Calculated properties

Within PET-OMat-S (machine-learned potential), ordered La2Sn0.5Si0.5Ge2 (No. 83) (remark: without LO-TO splitting) is found to have a highest phonon wavenumber at q = 0 (without LO–TO splitting) of 196 cm-1.
Within DFT (PBEsol), LaMn2Si2N (Cmmm) (-1% uniaxial strain along [100]) is found to have a maximum distance from N to its first-shell neighbors of 1.967 angstrom and a mean strain normal to the load axis of 0.194 %.
Within DFT (r2SCAN), ordered Cd0.4Zn0.6S0.4Te0.6 (No. 160) is found to have a formation energy of -0.62 eV per atom.
DyBaO6I (No. 149) was studied in hybrid DFT (HSE06), where its calculated energy band gap equals 1.72 eV.
C14H8Hg2I4S6 (P-1) (+0.75% biaxial strain in the (001) plane) was studied in optB88-vdW, where its calculated minimum direct band gap equals 1.930 eV.
Within r2SCAN+rVV10, Ge3Sc2Se3Te3 (No. 160) (+3.6% (0001) biaxial strain, out-of-plane dimension fixed) is found to have a mean density of states in a window of roughly ±0.4 eV centred on EF of 0.259 states/eV per atom, a total energy per atom referenced to zero strain of 22.32 meV atom⁻¹ and a half-trace of the in-plane stress tensor (compression negative) of 3.539 GPa.
Within DFT (r2SCAN), Co6MnTa (No. 123) (in the TaMnRh6 lattice) is found to have a mean density of states in a window of roughly ±0.2 eV centred on EF of 0.913 states/eV per atom, an electron spin polarization in an energy window around EF of -26.51 % and a largest local spin magnetic moment μ_spin of 3.926 μ_B.
Ag4FeHf5 (No. 123) was studied in DFT (r2SCAN), where its mean density of states in a window of roughly ±0.2 eV centred on EF equals 0.819 states/eV per atom, its electron spin polarization in an energy window around EF equals 11.09 % and its largest local spin magnetic moment μ_spin equals 1.324 μ_B.